Calculations on YPo (P6<sub>3</sub>/mmc, #194) with rev-vdW-DF2 yield a lowest Γ-point phonon frequency excluding acoustic modes (imaginary reported as negative) of 76.01 cm-1.
Calculations on PdAu<sub>6</sub>Al (I4/mmm, #139) with PET-OMat-S (machine-learned potential) yield a lowest Γ-point phonon frequency excluding acoustic modes (imaginary reported as negative) of 41.50 cm-1.